Within HSE06, Pd2Cu7Sn3 (space group Imm2) (on the lattice of Ni2Cu7Sn3) is found to have a calculated band gap of 0.00 eV.